Simulation summary

Formula & Symmetry & Theory & Result & experiment \\
\hline
calcite CaCO$_3$ & No. 167 & DFT (r2SCAN) & enthalpy of formation -2.43 eV atom⁻¹ & formation enthalpy -1207 kJ/mol (trigonal) \\
Ba$_2$SrCaSe$_4$ & No. 10 & hybrid DFT (HSE06) & calculated smallest direct gap 2.78 eV; calculated fundamental gap including spin–orbit effects 2.63 eV; calculated direct band gap with SOC 2.65 eV & - \\
Na2CdThS4 & P2/m & DFT (r2SCAN) & conduction-band effective mass along the [101] axis 0.70 m₀; b-axis electron effective mass 0.77 m₀; electron effective mass along an axis tilted 3 degrees from [10$\bar{1}$] 7.5 m₀ & - \\
CaPtGe$_3$ & No. 107 & DFT (r2SCAN) & colour parameter L* 75; a* (CIELAB colour) 5; CIELAB yellow-blue coordinate b* -4; C*$_{ab}$ 6 & - \\
NiAs-type CrSe & No. 194 & DFT (r2SCAN) & volume scaling exponent of the magnetic moment 0.24; bulk modulus under hydrostatic loading 84.3 GPa & - \\
K$_2$Cr$_2$HAsO$_{10}$ & No. 145 & DFT (r2SCAN) & unsigned quadrupole coupling constant (QCC) of As 81.4 MHz; highest zero-field quadrupole resonance frequency of the As nuclei 40.8 MHz & - \\
RbNaCeBr$_6$ & No. 163 & r2SCAN+rVV10 shifted to the HSE06 gap & calculated offset of the absorption onset above the band gap 0.15 eV; optical absorption edge at 10 μm⁻¹ (direct transitions only) 2.87 eV; 589 nm absorption coefficient due to k-conserving transitions 0.00 per μm; ideal solar cell efficiency for a 0.5 μm thick absorber with direct absorption only 6.6 % & - \\
YNi$_2$Sn$_2$ & No. 139 & DFT (r2SCAN) & closest Ni–Sn contact distance 2.48 angstrom; closest Y–Sn contact distance 3.37 angstrom & - \\